Simulation summary

the PtPdSi2(010) surface (space group P2_1/m) (film thickness 7.1 Å) was studied in PBEsol, where its vacuum work function equals 4.8 eV.
the W2Mo(10-10) surface (space group P-3m1) (film thickness 11.5 Å) was studied in PBE, where its vacuum work function equals 4.3 eV.
Within LDA, a sheet of FeNbSe4 (space group Cm) (3 layers) (remark: doubtful) is found to have a vacuum work function of 5.0 eV.
Within PBE+SOC, the (111) surface of Au (space group Im-3m) (3.7 Å film) is found to have a vacuum work function of 5.0 eV. Experimentally, Au (Fm-3m) has a work function of 5.3 eV (single crystal, (111) face).
Within PBEsol, the IrO2(100) surface (space group P4_2/mnm) (film thickness 6.7 Å) is found to have a vacuum work function of 6.3 eV.
the VW(010) surface (space group Cmmm) (film thickness 4.4 Å) was studied in PBE, where its vacuum work function equals 4.6 eV.
Within optB88-vdW, the tetragonal WSi2(001) surface (space group I4/mmm) (film thickness 3.9 Å) is found to have a vacuum work function of 4.7 eV. Experiment gives WSi2 (I4/mmm) a work function of 4.62 eV.
the Ta4C5(001) surface (space group I4/m) (film thickness 8.8 Å) was studied in optB86b-vdW, where its vacuum work function equals 4.7 eV.